DFT results

1. isolated neutral Sc–Zr diatomic system, lowest electronic state found, relative to the separate atoms: scalar-relativistic r²SCAN (remark: not checked against measurements) interaction energy (0.25 Å apart) 8892.6 eV, interaction energy (0.3 Å apart) 5876.3 eV, interaction energy (0.35 Å apart) 4056.5 eV, interaction energy (0.4 Å apart) 2791.8 eV, interaction energy (0.45 Å apart) 1990.1 eV, interaction energy (0.5 Å apart) 1466.5 eV
2. isolated neutral Ne–Nb diatomic system, lowest electronic state found, relative to the separate atoms: scalar-relativistic LDA (remark: not checked against measurements) interaction energy (1.8 Å apart) 1.502 eV, interaction energy (2 Å apart) 0.398 eV, interaction energy (2.2 Å apart) 0.050 eV, interaction energy (2.4 Å apart) -0.037 eV, interaction energy (2.6 Å apart) -0.050 eV
3. isolated neutral Na–Sc diatomic system, lowest electronic state found, relative to the separate atoms: scalar-relativistic LDA (remark: not checked against measurements) interaction energy (2.6 Å apart) -0.411 eV, interaction energy (2.8 Å apart) -0.622 eV
4. isolated neutral Be–Na diatomic system, lowest electronic state found, relative to the separate atoms: scalar-relativistic r²SCAN (remark: not checked against measurements) interaction energy (2 Å apart) 0.895 eV, interaction energy (2.2 Å apart) 0.199 eV, interaction energy (2.4 Å apart) -0.190 eV, interaction energy (2.6 Å apart) -0.380 eV
5. isolated neutral Mg–Se diatomic system, lowest electronic state found, relative to the separate atoms: scalar-relativistic ωB97M-V (remark: not checked against measurements) interaction energy (0.5 Å apart) 831.6 eV, interaction energy (0.6 Å apart) 486.1 eV, interaction energy (0.7 Å apart) 283.2 eV, interaction energy (0.8 Å apart) 168.8 eV, interaction energy (0.9 Å apart) 105.0 eV, interaction energy (1 Å apart) 68.20 eV
6. isolated neutral Ne–Tl diatomic system, lowest electronic state found, relative to the separate atoms: scalar-relativistic PBE0 (remark: not checked against measurements; lacks spin-orbit coupling, which matters here) interaction energy (2.6 Å apart) 0.175 eV, interaction energy (2.8 Å apart) 0.074 eV, interaction energy (3 Å apart) 0.027 eV
7. an isolated pair of neutral Na and Sn atoms, lowest electronic state found, relative to the separate atoms: scalar-relativistic LDA (remark: not checked against measurements) interaction energy (1.2 Å apart) 38.91 eV, interaction energy (1.3 Å apart) 25.63 eV, interaction energy (1.4 Å apart) 17.22 eV, interaction energy (1.5 Å apart) 11.72 eV, interaction energy (1.6 Å apart) 7.992 eV, interaction energy (1.8 Å apart) 3.483 eV
8. isolated neutral Cs–Hf diatomic system, lowest electronic state found, relative to the separate atoms: scalar-relativistic PBE0 (remark: not checked against measurements) interaction energy (0.4 Å apart) 8446.2 eV, interaction energy (0.45 Å apart) 5823.8 eV, interaction energy (0.5 Å apart) 4151.6 eV, interaction energy (0.6 Å apart) 2267.8 eV, interaction energy (0.7 Å apart) 1297.1 eV, interaction energy (0.8 Å apart) 770.5 eV